First-principles data

With r2SCAN, we obtain for F6NdPr (C2, no. 5) (remark: 4f moments left out) a net magnetic moment μ of 0.00 μ_B/atom.

Calculations on Co2FeSn3 (Cmmm, no. 65) with PBEsol yield a net magnetic moment μ of 0.00 μ_B/atom.

Calculations on Bi2Cu2O4Pb2SeTe (P4/nmm, no. 129) with r²SCAN+rVV10 yield a net magnetic moment μ of 0.00 μ_B/atom.

Calculations on CuPt6Te (Fm-3m, no. 225) with r²SCAN+rVV10 yield a net magnetic moment μ of 0.00 μ_B/atom.

Calculations on Cu3InKNi3O28P8 (P2, no. 3) with r²SCAN+U yield a net magnetic moment μ of 0.00 μ_B/atom.

Calculations on Y3Pt4Al7 (C2/m) with r2SCAN yield a net magnetic moment μ of 0.00 μ_B/atom.

With r2SCAN, we obtain for Ba4Ir11Rh12Tb8 (P2/m, no. 10) (remark: 4f moments left out) a net magnetic moment μ of 0.00 μ_B/atom.

With r²SCAN+rVV10, we obtain for H2LiO4V (P1, no. 1) a net magnetic moment μ of 0.00 μ_B/atom.

Calculations on TiVMoN3 (R3) with PBEsol yield a net magnetic moment μ of 0.00 μ_B/atom.

With HSE06, we obtain for rhombohedral double perovskite Ba2BiO6Ta a net magnetic moment μ of 0.00 μ_B/atom.

With r2SCAN, we obtain for As8CsLaRu8Sr2 (P4/mmm, no. 123) a net magnetic moment μ of 0.00 μ_B/atom.

Calculations on Co5Li9NiO20Si5 (Pc, no. 7) with r²SCAN+U yield a net magnetic moment μ of 0.00 μ_B/atom.